Simulation summary

## PdCd₂ in No. 140, on the lattice of PdIn2
DFT-PBEsol results
remark: doubtful
mean nearest-neighbour (NN) spacing: 2.753 Å

## BaHN in No. 62
revM06 results
calculated band gap E_g: 3.91 eV

## NaGaSe₂ in No. 166
PET-OMAD-S (machine-learned potential) results
E_form: -0.73 eV atom⁻¹

## YInN₂ in No. 141
DFT-PBEsol results
electron effective mass: 0.18 m_0

## Ti₂N₂O in No. 139
TASK results
remark: doubtful
electron effective mass: 0.33 m_0

## FeMn4 in I4/m
DFT (r2SCAN) results
remark: not the ground state; doubtful
minimum optical phonon frequency ω_min at the Γ point (imaginary modes negative): 177.1 cm^-1

## PtMgIn in No. 216
r²SCAN+SOC results
mean atomic volume: 21.0 Å³/atom

## LiMoOsAl in No. 216, +2.4% biaxial strain in the (001) plane
DFT (LDA) results
minimum optical phonon frequency ω_min at the Γ point (imaginary modes negative): 182.0 cm^-1

## BaSrCdTeO₆ in No. 8
SevenNet-0 (machine-learned potential) results
E_form: -1.97 eV atom⁻¹

## CaZrO₃ in No. 148
vdW-DF3-opt1 results
remark: doubtful
hole effective mass m_h* harmonically averaged over directions: 2.490 m_0

## Ba₂GeSe₄ in No. 40
optB88-vdW results
hole effective mass m_h* harmonically averaged over directions: 0.584 m_0

## TiWVC₃ in No. 156, -0.5% biaxial strain in the (10-10) plane
PET-OMAD-S (machine-learned potential) results
E_strained − E_unstrained: 0.792 meV/atom
mean in-plane stress σ_∥ (positive = tensile): -2.581 GPa